free-standing HfO2 slab (parent phase: tetragonal P42/nmc, orientation: (001), cation layers: 6), Miller indices refer to a 3.6 × 3.6 × 5.2 Å cell, 2 O per 25 Å² cell on each surface replaced by 2 F each | r²SCAN on r²SCAN+rVV10 geometries (remark: not checked against measurements; the bare film is only metastable; it may have no barrier to the lower form; only metastable) | energy of the exchange reaction between the bare film and HF, evolving H2O, per O replaced by 2 F (negative if exothermic) -1.964 eV